orthorhombic CdSrBa4O6 (No. 47) was studied in PBEsol (remark: doubtful: the cell and its end members may not have kept one structure), where its enthalpy of mixing ΔH_mix from the Pmmm end members Sr5CdO6 and Ba5CdO6 equals 1.976 meV atom⁻¹.
Within PBE+D3, orthorhombic CdSr2Ba3O6 (No. 47) (remark: doubtful: it includes the strain energy of another functional's geometry) is found to have an enthalpy of mixing ΔH_mix from the Pmmm end members Sr5CdO6 and Ba5CdO6 of 64.34 meV atom⁻¹.